When the reaction Ru(EtCp)2 → C14H17Ru* + H* (by C-H scission; Ru(EtCp)2 = bis(ethylcyclopentadienyl)ruthenium) at a full inhibitor layer of phenylphosphonic acid (bound by PhPO3H2 → PC6H6O3* + ½ H2; 1.9 per nm²), less one molecule per cell, on pristine Ru(0001) (1.57 nm² cell) is calculated with r2SCAN+rVV10 (remark: not checked against measurements), the transition-state energy relative to the separated reactants is -1.36 eV, the activation barrier relative to the adsorbed state is 0.07 eV, the TS energy on the inhibited surface relative to that on the uninhibited surface, each at its best site is 0.93 eV and the ΔE_rxn (separated reactants → adsorbed products) is -2.12 eV.

When the reaction O-H* + Ru(tmm)(CO)3 → O-Ru(CO)3(tmm·H)* (Ru(tmm)(CO)3 = tricarbonyl(trimethylenemethane)ruthenium) at a full inhibitor layer of octylphosphonic acid (bound by OctPO3H2 + OH* → PC8H18O3* + H2O; 4.1 per nm²), less one molecule per cell, on amorphous SiO₂ with 4.1×10¹⁴ OH/cm² (1.45 nm² cell) is calculated with optB88-vdW//r2SCAN+rVV10 (remark: not checked against measurements; an unconfirmed saddle; one patch of a glass that a learned potential made; the reference layer relaxed to a lower form; the slab has a lower form), the transition-state energy relative to the separated reactants is 1.33 eV, the activation barrier relative to the adsorbed state is 2.09 eV and the TS energy on the inhibited surface relative to that on the uninhibited surface, each at its best site is 1.43 eV.

We ran rev-vdW-DF2//r2SCAN+rVV10 on the reaction HfCp(NMe2)3 → C11H22HfN3* + H* (by C-H scission; HfCp(NMe2)3 = (cyclopentadienyl)tris(dimethylamido)hafnium) at a full inhibitor layer of octylphosphonic acid (bound by OctPO3H2 → PC8H18O3* + ½ H2; 5.4 per nm²), less one molecule per cell, on pristine Cu(111) (1.48 nm² cell) (remark: not checked against measurements; a surface atom is drawn up, over an unknown barrier; from a constrained structure, not a true saddle; its electronic state is in doubt; the reference layer relaxed to a lower form) and found that its transition-state energy relative to the separated reactants is 4.25 eV, its activation barrier relative to the adsorbed state is 4.78 eV and its TS energy on the inhibited surface relative to that on the uninhibited surface, each at its best site is 4.59 eV.

When the reaction [C5H7O2]* + Mo(C6H6)2 → [C5H7O2]Mo(C6H6)* + C6H6 at a full inhibitor layer of acetylacetone (enol) (bound by Hacac → C5H7O2* + ½ H2; 3.4 per nm²), less one molecule per cell, on pristine (100) surface of TiN (1.78 nm² cell) is calculated with rev-vdW-DF2//r2SCAN+rVV10 (remark: not checked against measurements; a structure isn't fully relaxed; the top may be a constrained point on the way into the layer), the transition-state energy relative to the separated reactants is 0.97 eV.

When the reaction Hf(NMe2)4 → C8H23HfN4* + H* (by C-H scission; Hf(NMe2)4 = tetrakis(dimethylamido)hafnium) at a full inhibitor layer of phenol (bound by phenol → C6H5O* + ½ H2; 2.7 per nm²) on bare W(110) (1.48 nm² cell) is calculated with rev-vdW-DF2//r2SCAN+rVV10 (remark: not checked against measurements), the transition-state energy relative to the separated reactants is 0.02 eV, the activation barrier relative to the adsorbed state is 0.88 eV and the TS energy on the inhibited surface relative to that on the uninhibited surface, each at its best site is 3.06 eV.

When the reaction O-H* + Ru(tmm)(CO)3 → O-Ru(CO)3(tmm·H)* (Ru(tmm)(CO)3 = tricarbonyl(trimethylenemethane)ruthenium) at a full inhibitor layer of 3-hexyne (bound by hexyne + H* → C6H11*; 2.7 per nm²), less one molecule per cell, on amorphous WO₃ with 4.1 × 10¹⁴ OH/cm² (model of W native oxide) (1.46 nm² cell) is calculated with rev-vdW-DF2//r2SCAN+rVV10 (remark: not checked against measurements; one patch of a glass that a learned potential made), the transition-state energy relative to the separated reactants is 0.77 eV, the activation barrier relative to the adsorbed state is 1.36 eV, the TS energy on the inhibited surface relative to that on the uninhibited surface, each at its best site is 0.42 eV and the ΔE_rxn (separated reactants → adsorbed products) is 0.09 eV.

We ran HSE06-D3(BJ)//r2SCAN+rVV10 on the reaction Hf(NMe2)4 → HfC8H24N4(H)* (in which the surface's O-H bond parts, with what it took from the surface in brackets; Hf(NMe2)4 = tetrakis(dimethylamido)hafnium) at a full inhibitor layer of dichlorodimethylsilane (bound by SiMe2Cl2 + H* → SiC2H6Cl* + HCl; 3.3 per nm²), less one molecule per cell, on amorphous HfO₂ with 6.7×10¹⁴ OH/cm² (1.19 nm² cell) (remark: not checked against measurements; one patch of a glass that a learned potential made) and found that its transition-state energy relative to the separated reactants is 0.03 eV and its activation barrier relative to the adsorbed state is 0.91 eV.

When the reaction [C4H9O3P]H* + MoO2Cl2 → [C4H9O3P]MoO2Cl* + HCl at a full inhibitor layer of butylphosphonic acid (bound by BuPO3H2 → PC4H10O3* + ½ H2; 4.8 per nm²) on bare Pt(111) (1.67 nm² cell) is calculated with optB88-vdW//r2SCAN+rVV10 (remark: not checked against measurements), the transition-state energy relative to the separated reactants is 0.14 eV and the activation barrier relative to the adsorbed state is 0.88 eV.

We ran rev-vdW-DF2//r2SCAN+rVV10 on the reaction Mo(NtBu)2(NMe2)* + H2 → MoH(NtBu)2* + HNMe2 on β-Si3N4(0001) with 6.0 OH and 6.0 NH per nm², carrying the product of O-H* + Mo(NtBu)2(NMe2)2 → O-Mo(NtBu)2(NMe2)* + HNMe2 (1.50 nm² cell) (remark: not checked against measurements; the precursor's own reaction is doubtful; the reference surface relaxed to a lower form; the slab has a lower form) and found that its transition-state energy relative to the separated reactants is 1.40 eV, its ΔE_rxn (separated reactants → adsorbed products) is 0.01 eV, its reaction energy between isolated reactants and isolated products is 0.93 eV and its by-product desorption energy is 0.92 eV.

When the reaction HfCl4 → HfCl3* + Cl* at a full inhibitor layer of ethanol (bound by EtOH → C2H5O* + ½ H2; 7.8 per nm²) on bare c-TaN(100) (distorted) (1.54 nm² cell) is calculated with optB88-vdW//r2SCAN+rVV10 (remark: not checked against measurements; from a constrained structure, not a true saddle; its electronic state is in doubt; the ideal slab's distortion is peculiar to this cell), the transition-state energy relative to the separated reactants is 3.17 eV and the activation barrier relative to the adsorbed state is 3.65 eV.

We ran ωB97M-V//r2SCAN+rVV10 on the reaction O-H* + HfCl4 → O-HfCl3* + HCl at a full inhibitor layer of aniline (bound by aniline + OH* → C6H6N* + H2O; 3.3 per nm²) on (0001)-oriented hexagonal La₂O₃ with a hydroxyl-terminated surface carrying 10.0 OH sites per nm² (1.20 nm² cell) (remark: not checked against measurements; from a constrained structure, not a true saddle; the slab has a lower form; the surface has many forms, and lower ones may exist) and found that its transition-state energy relative to the separated reactants is 0.56 eV, its activation barrier relative to the adsorbed state is 1.51 eV and its TS energy on the inhibited surface relative to that on the uninhibited surface, each at its best site is 3.19 eV.

We ran optB88-vdW//r2SCAN+rVV10 on the reaction Si-H* + Hf(NEtMe)4 → Si-Hf(NEtMe)3* + HNEtMe (Hf(NEtMe)4 = tetrakis(ethylmethylamido)hafnium) on Si(110) surface with each topmost Si atom capped by one hydrogen atom (1.25 nm² cell) (remark: r2SCAN+rVV10 missed its lab check on barriers; a higher saddle may lie on the way) and found that its transition-state energy relative to the separated reactants is -0.26 eV.